Calculated properties

RaSr₃Pd₂O₄F₄ (space group P4mm) by DFT (r2SCAN) => number of electrons in occupied 4d states per Pd atom 8.6, normalized first moment of the occupied Pd 4d projected density of states about EF -2.56 eV, number of electrons in occupied 2p states per O atom 5.1, normalized first moment of the occupied O 2p projected density of states about EF -2.91 eV, number of electrons in occupied 2p states per F atom 5.8, normalized first moment of the occupied F 2p projected density of states about EF -4.43 eV